First-principles data

## Ge, substitutional sulfur (SGe)
r²SCAN with HSE06 band edges results
remark: further charges may be stable
E_ZPL (hole capture, initial charge 0): 0.43 eV
relaxation energy E_rel (hole capture, initial charge 0): 0.12 eV
average phonon energy for hole capture in charge state 0: 23 meV
lower-bound Huang-Rhys factor for capture of a hole by the defect with charge 0: 5.1
classical nonradiative hole-trapping barrier (defect charge 0 before capture): 0.21 eV
emission peak energy for radiative hole capture in charge state 0: 0.31 eV